Calculated properties

crystal, case, functional, remark, minimum bond distance r_min(Ir–Ir) [Å], d_max(Ir–Ir) [Å], length of the Ir-Cu bond to the adsorbed species [Å]
pristine iridium (111) substrate, "surface Ir atom (bonded to 9 Ir, and to Cu of the adsorbate; level with the adsorbate-free surface's top heavy atom; one of 3 alike) beside the adsorbed product of the step Cu(acac)2 → Cu(acac)* + acac*, adsorbed at an areal density of 0.98/nm²", r2SCAN+rVV10, the product may have lower forms, 2.66, 2.72, 2.66